Computed values

Crystal  Space group  Case  experiment  Method  Result
TiSBr  Pmmn  -  -  r²SCAN+rVV10  density 4.07 g/cm³; energy above competing phases 20 meV/atom; states at Fermi level 0.33 per eV per atom
ZrNi4Sn  F-43m  no spin  -  DFT (r2SCAN)  density 9.14 g/cm³; cohesive energy 4.92 eV/atom
TaPd9Ga2  P4/mmm  -  -  DFT (r2SCAN)  density 11.90 g/cm³; energy above competing phases 10 meV/atom; cohesive energy 4.73 eV/atom; states at Fermi level 0.37 per eV per atom
CaPtAl  Pnma  -  -  DFT (r2SCAN)  density 7.29 g/cm³; energy above competing phases -17 meV/atom; cohesive energy 4.82 eV/atom; states at Fermi level 0.42 per eV per atom
TaNbO2N2  P21  -  -  DFT (r2SCAN)  density 8.64 g/cm³; energy above competing phases 0 meV/atom; cohesive energy 7.00 eV/atom
CoTeO3 (cobalt tellurite)  Pnma  -  -  r²SCAN+U+rVV10  density 6.51 g/cm³; energy above competing phases 21 meV/atom
Au2Bi3  P63/mmc  -  -  DFT (r2SCAN)  density 12.34 g/cm³; energy above competing phases 28 meV/atom; cohesive energy 2.72 eV/atom; states at Fermi level 0.37 per eV per atom
purple plague (AuAl2)  Fm-3m  -  density = 7.71 g/cm³ (fcc, X-ray density from lattice constant)  DFT (r2SCAN)  density 7.70 g/cm³; energy above competing phases -181 meV/atom; cohesive energy 4.01 eV/atom; states at Fermi level 0.29 per eV per atom
Mg3CdS4  P-43m  -  -  r²SCAN+rVV10  density 2.82 g/cm³; energy above competing phases 44 meV/atom; cohesive energy 3.81 eV/atom
LuWN2  P63/mmc  -  -  DFT (r2SCAN)  density 14.28 g/cm³; energy above competing phases 329 meV/atom; cohesive energy 6.40 eV/atom; states at Fermi level 0.62 per eV per atom
rock-salt TiC  Fm-3m  -  density = 4.95 g/cm³ (theoretical (fully dense)), cohesive energy = 7.1 eV per atom (cubic, atomization energy from thermochemical data at 298 K)  DFT (r2SCAN)  density 4.91 g/cm³; cohesive energy 7.13 eV/atom; states at Fermi level 0.124 per eV per atom
MnRhAl2  P4/mmm  -  -  r²SCAN+rVV10  density 6.62 g/cm³; energy above competing phases 35 meV/atom; cohesive energy 4.90 eV/atom; states at Fermi level 0.32 per eV per atom
CdBe2Se3  Cmc21  -  -  DFT (r2SCAN)  density 4.99 g/cm³; energy above competing phases 24 meV/atom; cohesive energy 3.57 eV/atom
USi3 (uranium trisilicide)  Pm-3m  -  density = 8.12 g/cm³ (X-ray)  DFT (r2SCAN)  density 8.20 g/cm³; energy above competing phases 13 meV/atom; states at Fermi level 0.46 per eV per atom
RaSr7Ta32O88  P312  -  -  DFT (r2SCAN)  density 7.91 g/cm³; energy above competing phases 5 meV/atom; cohesive energy 7.26 eV/atom
CaTi3O7  Pnma  -  -  DFT (r2SCAN)  density 3.37 g/cm³; energy above competing phases 92 meV/atom; cohesive energy 6.57 eV/atom